Simulation summary

scandium indium nitride (Sc₃In₂N₅) [R-3m], biaxial ε∥ = -1.5%, (0001) plane by PET-MAD-S 1.6 (machine-learned potential) => E_strained − E_unstrained 7.866 meV atom⁻¹, avg. in-plane stress (+ = tension) -7.280 GPa